{"formula": "Y2ZrIr3", "sg": "No. 194", "xc": "LDA", "computed band-gap energy [eV]": 0.00}